DFT results

- (001) YMn8Fe4 surface (Cm), 2 Mn termination above 2 Mn and 2 Fe: r2SCAN work function 3.8 eV
- Fe<sub>7</sub>Pt (211) surface (Im-3m), terminated by Fe<sub>3</sub>Pt over 4 Fe: r2SCAN work function 4.2 eV
- (101) TbRh2B2C surface (I4/mmm), Rh termination above B: r2SCAN work function 4.4 eV
- LaAg<sub>2</sub> (001) surface (Imma), terminated by La over 2 Ag: r2SCAN work function 2.6 eV
- Ir2AuZn3 (Cmmm), (010) surface, ending in AuZn over Ir: r2SCAN work function 4.9 eV
- Sr2Ni3CuSi2 (P3m1), (10-10) surface, ending in half a plane of SrNi2 over 2 Si: r2SCAN work function 3.3 eV
- (101) Cs2PdI2Br4 surface (I4/mmm), half a plane of I termination above I: r2SCAN+rVV10 work function 5.8 eV
- Ta<sub>4</sub>CN<sub>3</sub> (111) surface (Pm-3m), terminated by 4 Ta over CN<sub>3</sub>: r2SCAN work function 4.9 eV
- Y<sub>2</sub>Ni<sub>3</sub>Si<sub>5</sub> (110) surface (Ibam), terminated by a half layer of Y over Si: r2SCAN work function 3.9 eV
- B2 ScCo (111) surface, terminated by Co over Sc: r2SCAN work function 3.4 eV
- Heusler Co2ZrSn (Fm-3m), (111) surface, ending in half a plane of Co over Zr: r2SCAN work function 3.8 eV
- TaMnFeAl (F-43m), (111) surface, ending in Ta over Fe: r2SCAN work function 3.8 eV